{"formula": "CaIn₅Ga", "sg": "P4/mmm", "xc": "r2SCAN meta-GGA", "spectral position of the reflectivity minimum [nm]": 530, "dip reflectivity R_dip [%]": 72}
{"formula": "Li₂PdAuCd₄", "sg": "P4/mmm", "xc": "r2SCAN meta-GGA", "spectral position of the reflectivity minimum [nm]": 450, "dip reflectivity R_dip [%]": 41}